Computed values

Within MACE-MPA-0+D3(BJ) (machine-learned potential), Mg1 O3 Zn2 in Ama2, #40 is found to have a volume of 14.8 A^3/atom.
Cs2AgInBr2Cl4 in I4/mmm was studied in MACE-MPA-0 (machine-learned potential), where its volume equals 32.5 A^3/atom.
Li4TeSeO8 in Amm2 was studied in PBEsol, where its volume equals 11.4 A^3/atom.
Within MACE-MPA-0 (machine-learned potential), ordered In<sub>0.75</sub>Al<sub>0.25</sub>N in Pm, #6 is found to have a volume of 14.6 A^3/atom.